Simulation summary

Ag3K2FrP2 (space group R-3m) was studied in r2SCAN+rVV10 shifted to the HSE06 gap, where its refractive index at 589 nm (E ⊥ c) equals 3.52 and its refractive index at 589 nm for light polarized along c equals 3.08. Cu3CsS2 (space group P-3m1) was studied in r2SCAN+rVV10 shifted to the HSE06 gap, where its refractive index at 589 nm (E ⊥ c) equals 2.54 and its refractive index at 589 nm for light polarized along c equals 2.10. MgMn6Nb4O18 (space group P3) was studied in r2SCAN+U shifted to the HSE06 gap, where its refractive index at 589 nm (E ⊥ c) equals 2.42 and its refractive index at 589 nm for light polarized along c equals 2.20. Within r2SCAN shifted to the HSE06 gap, PdTlK2F6 (space group C2/m) is found to have an index of refraction along b at a wavelength of 589 nm of 1.91, a principal refractive index at 589 nm (11° from a) of 1.92 and a 589 nm refractive index for polarization 19° off the c-axis of 2.04. C8H9Cl2NO4 (space group P-1) was studied in r2SCAN+rVV10 shifted to the HSE06 gap, where its index of refraction at 33° to the b-axis for a wavelength of 589 nm equals 1.71, its 589 nm refractive index for polarization 8° off the c-axis equals 1.91 and its principal refractive index at 589 nm (33° from a) equals 2.37. DyLaRb2S4 (space group P2/m) was studied in r2SCAN+rVV10 shifted to the HSE06 gap, where its index of refraction at 589 nm for light polarized perpendicular to the ab-plane equals 2.16, its index of refraction along b at a wavelength of 589 nm equals 2.28 and its n (E ∥ a, λ = 589 nm) equals 2.28. WTiFeO6 (space group P4_2nm) was studied in r2SCAN+U shifted to the HSE06 gap, where its refractive index at 589 nm (E ⊥ c) equals 2.75 and its refractive index at 589 nm for light polarized along c equals 2.87. V4O7F5 (space group P1) was studied in r2SCAN+U shifted to the HSE06 gap, where its principal refractive index at 589 nm (43° from a) equals 1.75, its 589 nm refractive index for polarization 32° off the c-axis equals 2.27 and its index of refraction at 52° to the b-axis for a wavelength of 589 nm equals 2.49.